Computed values

Compound & Space group & Method & Result \\
\hline
ScZrNi2Pb2 & R3m & r2SCAN & net spin moment 0.00 μB/atom \\
TlCuSc2Se4 & R3m & HSE06 & computed electronic band gap 1.33 eV \\
TbNiZn & P$\bar{6}$2m & r2SCAN & volume per atom 17.6 Å3/atom \\
ordered Pb$_3$I$_{1.5}$Br$_{5.5}$ & C2/m & r²SCAN+rVV10 & volume per atom 34.1 Å3/atom \\
dysprosium iridium boride (DyIr3B2) & P6/mmm, No. 191 & r2SCAN & formation energy -0.77 eV atom⁻¹ \\
Ca$_2$AgSi & Imma & r2SCAN & formation energy -0.43 eV atom⁻¹ \\
Pd2MnIn & Fm-3m & r2SCAN & formation energy -0.56 eV atom⁻¹ \\
BAs:Be ([Be] = 10^19 cm⁻³, growth temperature 900 °C, anion share 0.7) & - & our DFT code (r²SCAN) & log10 of the p-type carrier density in 1/cm³ 19.00; acceptor binding energy 0.0464 eV; dopant supersaturation -0.247 eV \\
TiN: the TiN(001) surface with 1 O, 1 Si, 2 Ti and 2 H added, and 1 N removed, structure ac3f00 & - & our DFT code (PBEsol) & relative energy (starting structure = 0) -2.52 eV \\
Pd/Pd(100) at 396 K and 0.001 ML/s & - & VASP (PBE) & terrace diffusion barrier 0.737 eV; log10 island density (cm^-2) 12.16; bare area fraction of the seed at θ = 1 ML 29.7 %; atoms exchanged into the seed 0.0 % \\
Pb$_2$PdCl$_6$ & C2/m & an optimally tuned hybrid (PBE-based) & tuned short-range Fock exchange fraction α 24.8 %; spread of the Wannier function used for tuning 0.92 Å² \\
⅔ NC + ⅓ As on the C face of 3C-SiC(111) at −3% strain & - & our DFT code (LDA) & grafting energy 0.710 eV per site; ionisation energy 9.65 eV; electron affinity χ 8.57 eV \\